crystal	space group	system	method	remark	result
Au3Ag2Zn2	C2/m	(001) surface, 12.6 Å film	HISS	doubtful: it includes the strain energy of another functional's geometry	γ$_{surf}$ 1.26 J/m^2
Ti$_4$AuZn	P4/mmm, no. 123	substitutional niobium impurity at the titanium site ($\mathrm{Nb_{Ti}}$) (next to 8 Ti and 4 Zn), 1 in 16	DFT (PBEsol)	-	substitutional energy 0.46 eV
SnFBr	P2$_1$/m, no. 11	substitutional chlorine impurity at the fluorine site ($\mathrm{Cl_{F}}$), 1 in 12	r2SCAN meta-GGA	doubtful: it includes the strain energy of another functional's geometry	substitutional energy 2.24 eV
TiAu$_3$Zn$_3$	R$\bar{3}$, no. 148	-	DFT (PBEsol)	-	magnetization M 0.06 Bohr magnetons per atom
Hf$_2$ZrSn$_2$S$_{10}$	Cm, no. 8	2D sheet, 1 layer	HSE06+D3(BJ)	doubtful: it includes the strain energy of another functional's geometry	formation enthalpy -1.20 eV atom⁻¹
α-cristobalite germanium dioxide	P4$_1$2$_1$2, no. 92	substitutional silver impurity at the germanium site ($\mathrm{Ag_{Ge}}$), 1 in 8	PET-OMat-S (machine-learned potential)	-	substitutional energy 7.39 eV
Hf2Zn2Ga	P4/mbm	(100) surface, 12.8 Å film	DFT-LDA	-	electronic density of states near the Fermi level (within about 0.2 eV) 0.639 states/eV per atom
Ta$_2$W$_2$MoS$_{10}$	Cm, no. 8	2D sheet, 1 layer	rVV10	-	calculated E$_g$ 0.19 eV
CsRbFeH4	I-4m2	-	HSE12s	-	highest spin magnetic moment among all atomic sites 3.451 μB
InGaAlP$_3$	Cc, no. 9	(010) face, 5.9 Å film	HSE06 hybrid DFT	-	γ$_{surf}$ 0.92 J/m^2
UCrO$_4$	P2$_1$/c, no. 14	-	PBEsol+SOC	-	magnetization M 0.61 Bohr magnetons per atom
SnSi$_5$C$_2$Ge$_4$	P1, no. 1	neutral tin-on-germanium antisite ($\mathrm{Sn_{Ge}}$) (site 2 of 4), 24-atom cell	GFN1-xTB (tight binding)	doubtful: the cells may differ in a second way, such as a distortion that only some of them made, so their differences needn't come from the stated change	electronic density of states near the Fermi level (within about 0.4 eV) 0.247 states/eV per atom
lanthanum niobate	Cmc2$_1$, no. 36	(110) face, 7.6 Å film	r2SCAN+D3(BJ)	-	γ$_{surf}$ 1.13 J/m^2
La6Rh2CoAu	R3	Pt substituting for Rh (next to 1 Au and 6 La), 1 in 8	TM	-	electronic density of states near the Fermi level (within about 0.4 eV) 0.898 states/eV per atom
η-uranium trioxide	-	substitutional phosphorus impurity at the oxygen site ($\mathrm{P_{O}}$) (site 1 of 3), 1 in 24	GAM	-	total magnetic moment per cell 0.999 μB; highest spin magnetic moment among all atomic sites 0.351 μB
TmIn3	Pm-3m	(111) surface, 5.3 Å film	DFT (PBEsol)	-	γ$_{surf}$ 0.78 J/m^2